Computed values

Task: estimate the harmonic transition-state theory on r2SCAN+rVV10//rev-vdW-DF2 result for the reaction CH3CH2OH* → CH2CH2OH* + H* on Mo(110) precovered with 2.3 (Cp) per nm² (1.75 nm² cell) (remark: the same calculation in rev-vdW-DF2 missed its lab check on clean surfaces' barriers; any barrier to entering the layer is left out).
Answer: log10 of the unblocked reaction probability per gas-surface encounter at 300 °C (no blocking by the layer) -3.3

Task: estimate the harmonic transition-state theory on r2SCAN+rVV10//rev-vdW-DF2 result for the reaction Ir(C2H4)2(Cp)* → Ir(cyclo[CCHCHCHCH])(C2H4)2* + H* on Ir(111) precovered with 5.0 O per nm² (supercell area of 1.61 nm²) (remark: the same calculation in rev-vdW-DF2 missed its lab check on clean surfaces' barriers; the barrier may be too low, as DFT didn't follow the whole path; any barrier to entering the layer is left out; no saddle, as the path falls straight to the products; may be too fast, as any rise to the separated fragments isn't counted).
Answer: log10 of the unblocked reaction probability per gas-surface encounter at 300 °C (no blocking by the layer) 0.0